Calculated properties

## monoclinic InGa3P4 (Cm, No. 8), +1.2% biaxial strain in the (100) plane
DFT (PBEsol) results
electron band mass: 0.11 mₑ

## orthorhombic Hg2Mg2SeSTe2 (Pmm2, No. 25)
PW91 results
electron band mass: 0.08 mₑ

## tetragonal Pb2ZrTiO6 (P4/mmm, No. 123)
LDA+U results
remark: doubtful
electron band mass: 0.89 mₑ

## trigonal Ga4SeS3 (P3m1, No. 156), +1.5% biaxial strain in the (0001) plane
DFT (PBE) results
electron band mass: 0.16 mₑ

## orthorhombic ScBa2NbO6 (Amm2, No. 38)
RPBE results
remark: doubtful
electron band mass: 1.62 mₑ

## CuSbF4 (R-3m)
PBEsol+U results
electron band mass: 1.22 mₑ

## Mg2Zn2S3Se (P3m1), +2.4% biaxial strain in the (10-10) plane, other dimensions held
r2SCAN meta-GGA results
electron band mass: 0.22 mₑ

## SrSnS3 (R3m)
DFT-LDA results
electron band mass: 0.25 mₑ

## orthorhombic Al2O3 (Pna21, No. 33), +1.2% biaxial strain in the (010) plane
DFT (PBE) results
electron band mass: 0.36 mₑ

## rhombohedral Lu2GaAlO6 (R3, No. 146)
PBEsol+U results
electron band mass: 0.36 mₑ

## rhombohedral ScY2InO6 (R3, No. 146)
r2SCAN meta-GGA results
electron band mass: 0.49 mₑ

## InGaS2, nanosheet, -0.5% uniaxial strain along a shortest lattice vector
DFT (PBE) results
electron band mass: 0.24 mₑ

## tetragonal KSn2Cl5 (I4/mcm, No. 140), at 4 GPa
DFT (PBEsol) results
electron band mass: 0.41 mₑ

## tetragonal Cs3BrI2 (I4/mmm, No. 139)
DFT (PBEsol) results
electron band mass: 0.35 mₑ

## monoclinic ZrO2, -3% biaxial strain in the (001) plane
DFT (PBE) results
electron band mass: 2.12 mₑ

## orthorhombic SnGeN2 (Ima2, No. 46)
PW91 results
electron band mass: 0.27 mₑ